DFT results

Ni4Cu2Ag in Amm2; EAM (force field); vt (polycrystal): 2.187 km/s; Debye temperature (elastic): 316.7 K
Sc4Hf3TiIr6 in Cm; DFT (PBEsol); formation enthalpy: -0.87 eV atom⁻¹
AlTiNbO6 in Cc; CAM-B3LYP; calculated widest DOS gap near the Fermi level EF: 7.929 eV; calculated energy separation between the highest filled and lowest empty states: 7.929 eV
rhombohedral chromium(III) chloride, two-dimensional crystal, 2-layer stack; vdW-DF-C09; largest on-site spin moment: 2.793 μB
MnPt2Se6 in C2/m; rVV10; K0: 36 GPa
Zr4GeSi in P4/mcc; DFT (PBEsol); calculated E_gap: 0.00 eV
MgCrPd6 in P4/mmm, neutral H_i, 32 atoms per supercell, pure elements as reference; r2SCAN meta-GGA; defect formation enthalpy ΔHf: -0.17 eV
Ta2Nb4As3P3 in Cm, W_Nb (site 1 of 4), site fraction 1/12; HISS; density of states within about 0.4 eV of the Fermi energy: 0.191 states/eV per atom